DFT results

Task: estimate the optPBE-vdW result for the (11-20) surface plane of rhombohedral Fe2LaSi (space group R-3m, #166) (thickness t = 8.1 Å).
Answer: density of states within about 0.2 eV of the Fermi level 0.993 states/eV per atom, spin polarisation near the Fermi level -15.07 % and largest spin moment on one atom 2.042 μB